First-principles data

Calculations on an O atom (bonded to 3 In and 1 Ga; 3.83 Å from the defect) at an O vacancy (charge 0; the missing O was bonded to 2 Ga and 1 Zn; nearest metals Ga at 1.4 Å, Ga at 1.6 Å, Zn at 2.2 Å, Ga at 3.3 Å and In at 3.3 Å) in reduced-density amorphous InGaZnO4 (ρ = 5.24 g cm⁻³) with DFT (r2SCAN) (remark: not checked against measurements; a learned potential made the glass; with the core hole its sign may differ) yield an initial-state O 1s core-level shift (CLS) from the mean O binding energy in the defect-free film of 0.48 eV and an initial-state chemical shift of the O 1s XPS binding energy from the same atom's defect-free value of 0.05 eV.
Calculations on an O atom (bonded to 2 In, 1 Ga and 1 Zn; 3.26 Å from the defect) at interstitial H (charge -1; as H on metal; nearest metals Zn at 1.7 Å, In at 1.9 Å, In at 2.6 Å, Zn at 2.7 Å and In at 3.0 Å) in a-InGaZnO (In:Ga:Zn = 2:1:1) with DFT (r2SCAN) (remark: not checked against measurements; a learned potential made the glass; usually not the lowest form at this charge; without the cell's charged background, about 0.2 eV higher per unit of positive charge; with the core hole its sign may differ) yield an initial-state O 1s core-level shift (CLS) from the mean O binding energy in the defect-free film of 0.02 eV and an initial-state chemical shift of the O 1s XPS binding energy from the same atom's defect-free value of -0.11 eV.
With DFT (r2SCAN), we obtain for an O atom (bonded to 1 In and 3 Zn; 3.15 Å from the defect) at interstitial H (charge -1; as H on metal; nearest metals Zn at 1.7 Å, Zn at 1.7 Å, In at 2.6 Å, Zn at 2.8 Å and Zn at 3.0 Å) in In-Zn-O in the amorphous phase (In:Zn at. ratio 1:3) (remark: not checked against measurements; a learned potential made the glass; usually not the lowest form at this charge; includes a lasting rearrangement of the glass; without the cell's charged background, about 0.2 eV higher per unit of positive charge; with the core hole its sign may differ) an initial-state O 1s core-level shift (CLS) from the mean O binding energy in the defect-free film of -0.49 eV and an initial-state chemical shift of the O 1s XPS binding energy from the same atom's defect-free value of -0.06 eV.
Calculations on an O atom (bonded to 1 In, 1 Ga and 2 Zn; 3.44 Å from the defect) at interstitial H (charge -1; as a hydroxyl; nearest metals Zn at 2.4 Å, Ga at 2.5 Å, Zn at 3.0 Å, In at 3.2 Å and Ga at 3.3 Å) in a-InGaZnO (In:Ga:Zn = 4:2:3) with DFT (r2SCAN) (remark: not checked against measurements; a learned potential made the glass; it may ionize in a larger cell; metals trap two of the electrons, and in HSE06 such forms are almost never as stable as charge +1; includes a lasting rearrangement of the glass; without the cell's charged background, about 0.2 eV higher per unit of positive charge; with the core hole its sign may differ) yield an initial-state O 1s core-level shift (CLS) from the mean O binding energy in the defect-free film of 0.02 eV and an initial-state chemical shift of the O 1s XPS binding energy from the same atom's defect-free value of -0.22 eV.